First-principles data

DFT (PBEsol) run on C₄MgTa₃ in R3̄m, no. 166 finished: formation energy = -0.4 eV per atom
r²SCAN+U run on CrMg₂O₆Ru in R3, no. 146 finished: formation energy = -2.2 eV per atom
DFT (PBE) run on Au₄InY in F4̄3m, no. 216 finished: formation energy = -0.4 eV per atom
DFT (r2SCAN) run on CoS₂V in P3m1, no. 156 finished: formation energy = -0.8 eV per atom
DFT (r2SCAN) run on GeNaPd in I4̄2m, no. 121 finished: formation energy = -0.3 eV per atom
r²SCAN0 run on Cs₂F₆KSc in Fm3̄m, no. 225 finished: formation energy = -3.7 eV per atom
DFT (PBE) run on CrF₆Nb in I4/mmm, no. 139 finished: formation energy = -2.7 eV per atom
DFT (r2SCAN) run on GeMnRhRu in P4/nmm, no. 129 finished: formation energy = -0.5 eV per atom